We ran DFT (r2SCAN) on ThSi2-type YSi2 (space group I41/amd) and found that its rigidity modulus is 19 GPa and its E is 52 GPa.
When Al4Ca (space group I4/mmm) is calculated with r2SCAN+rVV10, the rigidity modulus is 27 GPa and the E is 71 GPa.
When MgGeTeO6 (space group P312) is calculated with DFT (r2SCAN), the rigidity modulus is 79 GPa and the E is 199 GPa.
We ran DFT (r2SCAN) on AsIn2Se (space group P4/mmm) and found that its rigidity modulus is 38 GPa and its E is 97 GPa.
We ran r2SCAN+rVV10 on As4Te4 (space group P21/c) and found that its rigidity modulus is 10 GPa and its E is 24 GPa.
When SnO (tin(II) oxide) (space group Pmn21) is calculated with r2SCAN+rVV10, the rigidity modulus is 15 GPa and the E is 37 GPa.
When Mo7ScW24 (space group Fm-3m) is calculated with DFT (r2SCAN), the rigidity modulus is 145 GPa and the E is 374 GPa.
When ErPt2Si (space group Pnma) is calculated with DFT (r2SCAN), the rigidity modulus is 60 GPa and the E is 162 GPa.